Calculated properties

Cl diffusion along the Σ3(111)[1-10] symmetric tilt GB in bcc W / r²SCAN (remark: this method missed its lab check) / energy of the substitutional Cl above the most stable state of Cl there 0.37 eV / energy of the Cl interstitial or interstitialcy above the most stable state of Cl there 0.00 eV
Cl diffusion along the Σ3(112)[1-10] symmetric tilt GB in bcc Mo / r²SCAN (remark: this method missed its lab check) / energy of the substitutional Cl above the most stable state of Cl there 0.00 eV / energy of the Cl interstitial or interstitialcy above the most stable state of Cl there 1.30 eV